Computed values

rev-vdW-DF2 run on BH3* dissociation to BH2* + H* on Cl/Ir(111) with 7.8 Cl atoms/nm², simulation cell of 1.03 nm² in the surface plane (remark: not checked against measurements; the layer rearranges into a higher form than its reference, and a lower one may exist; an adsorbed state may be short-lived; the search may have missed a lower arrangement of the layer) finished: energy of reaction with all species adsorbed separately = 0.12 eV
LAK on r²SCAN geometries run on amorphous Ga-Zn-O with Ga:Zn = 1:2, Zn atom (neighbours O at 1.89, 1.90 and 1.95 Å; nearest metal Zn at 2.83 Å; 2.84 Å from the defect) at an O vacancy (charge +2; the missing O was bonded to 4 Zn; nearest metals Zn at 2.2 Å, Zn at 2.6 Å, Zn at 2.8 Å, Ga at 3.1 Å and Zn at 3.3 Å) (remark: such values missed their lab check; a learned potential made the glass; includes a lasting rearrangement of the glass) finished: ⁶⁷Zn quadrupolar coupling constant C_Q = 45.7 MHz, ηQ = 0.20
r2SCAN run on V_O–NH complex near the GeO2/Ge(001) interface, in the amorphous GeO2, 0.4 Å away from interface 1 (remark: one site in one model; not checked against measurements) finished: free-radical NH binding energy (positive for binding), total charge 0 unchanged = 4.78 eV, ΔEb (positive if bound) relative to a free NH radical for EF = E_VBM(Ge) = 4.78 eV, NH binding energy vs. the free radical, positive when bound, EF at Ge mid-gap = 4.78 eV, E_bind (gas-phase NH radical reference, >0 = bound), EF = E_CBM of Ge = 4.78 eV
rev-vdW-DF2 run on reaction Hf(CH3)2(Cp)* → Hf(CH3)2* + (Cp)* on Si-terminated HfSi(210) (axes b < c < a) (remark: this method puts whole depositions too far uphill) finished: energy of reaction with all species adsorbed separately = 0.79 eV
HISS run on V_O–S complex near the a-Al2O3/β-Ga2O3(-201) interface, in the amorphous Al2O3, 1.1 Å away from interface 1 (remark: one site in one model; includes a wider rearrangement of the stack; the same calculation in HSE06 missed its lab check) finished: (+2/0) defect level above EV of β-Ga2O3 = 2.72 eV
LDA run on perovskite CaTiO3 with 1 Bi for Ca and 1 Sc for Ti in 8 formula units, one quasi-random cell, stress-free, space group P1 (remark: not checked against measurements) finished: calculated band gap = 1.99 eV
HSE06 run on near-interface In–H complex (In on the Si site) in Si3N4/Si(001), in the silicon, 3.9 Å away from interface 1 (remark: one site in one model; not checked against measurements) finished: passivation reaction energy referenced to molecular H2 (EF at Si mid-gap, negative = exothermic) = -0.52 eV
r²SCAN on HSE06 geometries run on wurtzite AlN, scandium-magnesium pair (ScAl–MgAl), charge 0, spin 1/2, about Cs symmetry, nucleus: Mg with 4 N at 1.99 to 2.21 Å, part of the defect, 2.21 Å from the atom with the most spin (remark: the isotropic part lacks core polarization) finished: ²⁵Mg isotropic hyperfine coupling constant = 7.00 MHz, axial component b of the ²⁵Mg hyperfine tensor (A∥ = A_iso + 2b) = -1.47 MHz